First-principles data

* Ge-doped InAlP2 (P-4m2, 1.4×10²¹ cm⁻³, 12.5% of Al sites substituted), ordered-alloy model without spin-orbit coupling, periodic arrangement of neutral dopant atoms, undoped bulk r2SCAN cell dimensions: LAK on r2SCAN geometries (remark: not checked against measurements; other states lie between the host-like edges) calculated doping-induced change in the separation of the host-like conduction and valence band edges -0.016 eV
* InSb (space group F-43m) doped with 4.5×10²⁰ cm⁻³ Cd occupying 3.12% of the In sublattice, non-SOC calculation, ordered array of charge-neutral dopants, undoped r2SCAN+rVV10 cell parameters: HSE06 on r2SCAN geometries (remark: this method missed its lab check) calculated doping-induced change in the separation of the host-like conduction and valence band edges -0.008 eV
* InSb (space group F-43m) doped with 4.5×10²⁰ cm⁻³ Ca occupying 3.12% of the In sublattice, non-SOC calculation, ordered array of charge-neutral dopants, undoped r2SCAN+rVV10 cell parameters: r2SCAN meta-GGA (remark: the same calculation in HSE06 missed its lab check) calculated doping-induced change in the separation of the host-like conduction and valence band edges 0.082 eV
* GaSb:Mg (F-43m, [Mg] = 1.1×10²¹ cm⁻³, 6.25% of the Ga sublattice), non-SOC calculation, ordered array of charge-neutral dopants, undoped r2SCAN+rVV10 cell parameters: LAK on r2SCAN geometries (remark: the same calculation in HSE06 missed its lab check) calculated doping-induced change in the separation of the host-like conduction and valence band edges 0.054 eV
* InAlP2 in space group P-4m2 doped to 6.8×10²⁰ cm⁻³ with S on the P sublattice (3.12% of sites), ordered-alloy model without spin-orbit coupling, periodic arrangement of neutral dopant atoms, undoped bulk r2SCAN cell dimensions: TASK on r2SCAN geometries (remark: the same calculation in HSE06 missed its lab check; the band edge that is followed isn't the host's outermost in this method) calculated doping-induced change in the separation of the host-like conduction and valence band edges -0.001 eV
* heavily C-doped GaAlAs2 (P-4m2) with 1.56% substitution on the As sublattice (3.4×10²⁰ cm⁻³), ordered-alloy model without spin-orbit coupling, periodic arrangement of neutral dopant atoms, undoped bulk r2SCAN cell dimensions: r2SCAN meta-GGA (remark: the same calculation in HSE06 missed its lab check) calculated doping-induced change in the separation of the host-like conduction and valence band edges -0.021 eV
* rutile GeO2 (P42/mnm) with Ta on 6.25% of the Ge sites (2.2×10²¹ cm⁻³), periodic array of neutral dopants, at the undoped r2SCAN lattice, no spin-orbit coupling: r2SCAN meta-GGA (remark: the same calculation in HSE06 missed its lab check; dopant states pin the Fermi level, so the carrier count is an estimate) calculated doping-induced change in the separation of the host-like conduction and valence band edges 0.307 eV
* BP (F-43m) with S on 6.25% of the P sites (2.7×10²¹ cm⁻³), periodic array of neutral dopants, at the undoped r2SCAN lattice, no spin-orbit coupling: TASK on r2SCAN geometries (remark: the same calculation in HSE06 missed its lab check) calculated doping-induced change in the separation of the host-like conduction and valence band edges 0.013 eV
* In-site-doped InGaZnO4 (R3m, Nb/(Nb + In) = 6.25 at.%, N_Nb = 7.7×10²⁰ cm⁻³), Ga/Zn layer-ordered crystal, charge-neutral dopants repeated periodically, cell at the pristine-host r2SCAN lattice, dopant site 3m, spin-orbit omitted: LAK on r2SCAN geometries (remark: the same calculation in HSE06 missed its lab check; another form is close in energy, and other methods may prefer it) calculated doping-induced change in the separation of the host-like conduction and valence band edges 0.012 eV
* C-doped AlN (P63mc, 6.25% of Al sites substituted, 3.0×10²¹ cm⁻³), supercell with periodic neutral dopants, lattice constants from r2SCAN for the undoped host, m site, no spin-orbit: HSE06 on r2SCAN geometries (remark: not checked against measurements; other states lie between the host-like edges) calculated doping-induced change in the separation of the host-like conduction and valence band edges -0.188 eV, energy separation of filled and empty bands in the doped crystal at the calculated k-points 2.250 eV
* Sc-doped ZnO (P63mc, 1.39% of Zn sites substituted, 5.9×10²⁰ cm⁻³), neutral dopants on a regular lattice, r2SCAN cell of the dopant-free crystal, SOC off: LAK on r2SCAN geometries (remark: the same calculation in HSE06 missed its lab check) calculated doping-induced change in the separation of the host-like conduction and valence band edges 0.034 eV
* GaP (space group F-43m) doped with 7.7×10²⁰ cm⁻³ Sn occupying 3.12% of the Ga sublattice, neutral dopants on a regular lattice, r2SCAN cell of the dopant-free crystal, SOC off: HSE06 on r2SCAN geometries (remark: this method missed its lab check) calculated doping-induced change in the separation of the host-like conduction and valence band edges -0.053 eV